PBEsol on HSE06 geometries run on ZB gallium monoarsenide, gallium–arsenic divacancy (VGa–VAs), charge -1, spin 1/2, about Cs symmetry, nucleus: As with 4 Ga at 2.45 to 2.46 Å, 6.21 Å from the atom with the most spin, mean of 2 alike (remark: this charge is never the stable one; the isotropic part lacks core polarization; in a test radical the isotropic part was over 25% off the all-electron value) finished: A_iso(⁷⁵As) = 28.1 MHz, ⁷⁵As dipolar hyperfine coupling A_dip (A∥ = A_iso + 2A_dip) = 4.53 MHz